ScPtCu4 [F-43m] was studied in r2SCAN, where its Fermi-level density of states equals 0.76 per eV per atom.
Within r2SCAN+rVV10, KCeCoSe3 [Cmcm] is found to have a Fermi-level density of states of 0.40 per eV per atom.
Within r2SCAN, YScAl₃Si₂ [#8] is found to have a Fermi-level density of states of 0.29 per eV per atom.
Hf₁₂ZrN₇ [#148] was studied in r2SCAN, where its Fermi-level density of states equals 0.58 per eV per atom.
Fe₁₁Co₅ [#123] was studied in r2SCAN, where its Fermi-level density of states equals 0.39 per eV per atom.
NdIr₃B₂ [#191] was studied in r2SCAN, where its Fermi-level density of states equals 0.36 per eV per atom.
Within r2SCAN, YFe2Co2 [I4/mmm] is found to have a Fermi-level density of states of 0.56 per eV per atom.
Sr₃Pd₃Sb [#63] was studied in r2SCAN, where its Fermi-level density of states equals 0.62 per eV per atom.
Hf₄PtAg [#123] was studied in r2SCAN, where its Fermi-level density of states equals 0.54 per eV per atom.
V₆CrAl [#200] was studied in r2SCAN, where its Fermi-level density of states equals 0.83 per eV per atom.
Within r2SCAN, Sr₂Pt₃GeSi₄ [#115] is found to have a Fermi-level density of states of 0.38 per eV per atom.
Within r2SCAN, RhPdZn₂ [#225] is found to have a Fermi-level density of states of 0.24 per eV per atom.
Y₄PdAl₁₂ [#229] was studied in r2SCAN, where its Fermi-level density of states equals 0.25 per eV per atom.
CaMnSbO₆ [#163] was studied in r2SCAN+U, where its Fermi-level density of states equals 0.58 per eV per atom.
Within r2SCAN, Mo₆Ni₆C [#227] is found to have a Fermi-level density of states of 0.97 per eV per atom.
Within r2SCAN, Ti₂Cu₃Al₃ [#47] is found to have a Fermi-level density of states of 0.65 per eV per atom.